{"formula": "Sr₆Zn₅Al", "sg": "P2/m, monoclinic", "case": "point defect Pb_Al, 1 of 4 replaced", "xc": "r2SCAN", "density of states within about 0.4 eV of the Fermi level [states/eV per atom]": 0.647}
{"formula": "HgInCl", "sg": "I4/mmm, tetragonal", "xc": "rMGGAC", "density of states within about 0.4 eV of the Fermi level [states/eV per atom]": 0.103}
{"formula": "Hf₂Ni₁₂P₇", "sg": "P6̄, hexagonal", "case": "point defect Ti_Hf (15-fold site), 1 of 4 replaced", "xc": "HSE06", "density of states within about 0.4 eV of the Fermi level [states/eV per atom]": 0.267}
{"formula": "BaRh₆Ge₄", "sg": "P6̄m2, hexagonal", "case": "point defect V_Rh (q = 0) (5-fold site), 33-atom simulation cell", "xc": "LDA", "density of states within about 0.4 eV of the Fermi level [states/eV per atom]": 0.426}
{"formula": "HfAg₃S₄", "sg": "P4̄3m, cubic", "case": "point defect Sc_Hf, 1 of 4 replaced", "xc": "HSE06", "density of states within about 0.4 eV of the Fermi level [states/eV per atom]": 0.643}
{"formula": "Pt2CuZn", "sg": "P4/mmm", "case": "neutral Pt vacancy, 32-atom cell", "xc": "r2SCAN", "density of states within about 0.4 eV of the Fermi level [states/eV per atom]": 0.502}
{"formula": "Eu₂PI", "sg": "R3̄m, rhombohedral", "case": "point defect V_I (q = 0), 28-atom simulation cell", "xc": "PBEsol", "remark": "doubtful: the average over energy may be far from the value at the Fermi level itself, and can even change the other way", "density of states within about 0.4 eV of the Fermi level [states/eV per atom]": 3.580}
{"formula": "BaAuSn", "sg": "Imm2, orthorhombic", "case": "point defect Oᵢ (q = 0), 24-atom simulation cell", "xc": "HSE06", "density of states within about 0.4 eV of the Fermi level [states/eV per atom]": 0.241}